[Stillinger-Weber (force field)] Cd3Hg2Te5 in R3m: volume per atom = 33.9 Å3/atom
[PET-OMat-S (machine-learned potential)] tetragonal SnCu4Sb in P4/mmm, no. 123 (remark: doubtful: the cell is unstable against strain in DFT): elastic constant C44 = 25.80 GPa, νH = 0.406
[r2SCAN+D3(BJ)] monoclinic Mo2SSe2Te in Pm, no. 6: directional harmonic mean hole mass ⟨1/mh*⟩⁻¹ = 1.005 m₀
[vdW-DF-C09] tetragonal Ag2KRbSe2 in P4mm, no. 99: volume per atom = 25.8 Å3/atom
[PET-OMAD-S (machine-learned potential)] rhombohedral Cu4CaP2 in R-3m, no. 166: heat of formation = -0.45 eV per atom
[PET-MAD-S 1.6 (machine-learned potential)] T′-La2CuO4 in I4/mmm, +1% biaxial strain in the (110) plane: total energy per atom referenced to zero strain = 2.335 meV/atom, average in-plane normal stress (+ tensile, − compressive) = 2.614 GPa
[r²SCAN] tetragonal PtBaNa2O4 in I-4m2, no. 119: heat of formation = -1.57 eV per atom
[PET-OMAD-S (machine-learned potential)] HfTaW4 in Cmmm: lowest zone-center optical phonon frequency (negative if imaginary) = 129.8 cm^-1
[HSE] rhombohedral SrLi4Sb2 in R-3m, no. 166: volume per atom = 23.0 Å3/atom
[GGA-PBEsol] orthorhombic PbTi8Ge3 in Imm2, no. 44: volume per atom = 16.0 Å3/atom
[B3PW91] rhombohedral GaIn3Se3S in R3m, no. 160: calculated minimum direct band gap = 1.519 eV
[BEEF-vdW] monoclinic ZrS2Br2 in C2/m, no. 12: heat of formation = -1.34 eV per atom
[r²SCAN] CaPtLi2 in P4/mmm (remark: without LO-TO splitting): highest phonon wavenumber at q = 0 (without LO–TO splitting) = 400 cm^-1
[LDA] Ta4GaGe in I422: DOS near EF (about ±0.4 eV) = 0.599 states/eV per atom
[r²SCAN] orthorhombic AgIrCu2 in Pmmm, no. 47: e-ph coupling constant = 0.533, mean free path le of conduction electrons at room temperature = 5.114 nm
[r²SCAN] B2 MnNi in Pm-3m, no. 221: DOS near EF (about ±0.2 eV) = 0.519 states/eV per atom, mean magnitude of the group velocity on the Fermi surface = 4.692 10⁵ m/s, DOS spin polarization near EF = -40.84 %, highest spin magnetic moment among all atomic sites = 3.857 μ_B
[rVV10] monoclinic GaOsOCl4 in C2/m, no. 12: heat of formation = -0.92 eV per atom
[MACE-MPA-0 (machine-learned potential)] rhombohedral ZnFeY2O6 in R-3, no. 148, in the La2FeZnO6 lattice: lowest zone-center optical phonon frequency (negative if imaginary) = 120.8 cm^-1
[LDA] orthorhombic AlZnY2 in Imm2, no. 44 (remark: doubtful: it includes the strain energy of another functional's geometry): heat of formation = -0.33 eV per atom
[BEEF-vdW] trigonal Mo3ZrS6Te2 in P3m1, no. 156: volume per atom = 22.1 Å3/atom
[r2SCAN+SOC] monoclinic Co2FeVTa2 in C2/m, no. 12: DOS near EF (about ±0.4 eV) = 1.078 states/eV per atom, mixing energy relative to Ta2VFe3 and Ta2VCo3 in the R-3m structure = 45.62 meV/atom
[GGA-PBEsol] CrPtPdCu in F222: net magnetic moment μ = 0.64 μB per atom
[PET-MAD-S 1.6+D3(BJ) (machine-learned potential)] cubic TiS2 in Fd-3m, -0.75% biaxial strain in the (110) plane: lowest zone-center optical phonon frequency (negative if imaginary) = 109.3 cm^-1
[HSE] tetragonal B3N2P in I-4m2, no. 119, -1.6% [110] uniaxial strain: calculated energy gap = 1.93 eV
[r²SCAN] tetragonal ScLaCa2 in P4mm, no. 99: DOS near EF (about ±0.2 eV) = 1.080 states/eV per atom, intraband plasma frequency ωp (isotropic average) = 1.742 eV, bare in-plane plasma frequency ωp,ab = 1.773 eV, c-axis unscreened plasma energy = 1.677 eV, directionally averaged resistivity–mean free path product = 42.64 10⁻¹⁶ Ω m², ρλ perpendicular to the c-axis = 41.10 10⁻¹⁶ Ω m²
[PET-OMAD-S (machine-learned potential)] cubic Al4MgCa in F-43m, no. 216: G_VRH = 20.94 GPa, VRH-averaged elastic modulus E = 55.84 GPa, elastic constant C11 = 85.31 GPa, elastic constant C12 = 41.15 GPa, elastic constant C44 = 20.21 GPa, νH = 0.333
[r²SCAN] tetragonal InZn3Zr4 in P4/mmm, no. 123: intrinsic resistivity at 300 K = 38.3 micro-ohm cm
[r²SCAN] rhombohedral Cu3AgCo in R3m, no. 160: net magnetic moment μ = 0.37 μB per atom
[LDA] cubic Co4V4SiGe3 in P-43m, no. 215: mixing energy relative to VCoGe and VCoSi in the F-43m structure = 0.116 meV/atom
[vdW-DF3-opt2] tetragonal La2Sr in I4/mmm, no. 139: DOS near EF (about ±0.2 eV) = 1.165 states/eV per atom, mean magnitude of the group velocity on the Fermi surface = 2.889 10⁵ m/s
[HSE12s] trigonal Al2CuRh2 in P3m1, no. 156: volume per atom = 14.8 Å3/atom
[AFQMC] cubic KRbCl2 in Fm-3m, no. 225: compression modulus = 24 GPa [expt.: K0.5Rb0.5Cl (alloy, rock salt, Fm-3m): bulk modulus = 16.9 GPa (300 K, adiabatic, from single-crystal constants, resonance)]